DFT-PBEsol run on anatase TiO2 (I41/amd), +2% biaxial strain in the (001) plane finished: strain energy per atom = 8.092 meV atom⁻¹, ⟨σ∥⟩ (tension positive) = 5.818 GPa
MACE-MPA-0 (machine-learned potential) run on IrNi₃Si₄ (R3, #146) finished: E_f = -0.49 eV per atom
DFT-r2SCAN run on Pb2ZrTiO6 (P4/mmm) finished: mass density = 8.066 g/cm3, mean nearest-neighbour (NN) spacing = 2.149 Å, lattice parameter a = 4.072 Å, lattice parameter c = 8.062 Å, average distance from the Pb site to its 12 nearest neighbors = 2.871 Å
DFT (LDA) run on Al₂PSb (R3m, #160) (remark: doubtful: it includes the strain energy of another functional's geometry) finished: ΔE relative to the P4̄m2 configuration = 14.50 meV atom⁻¹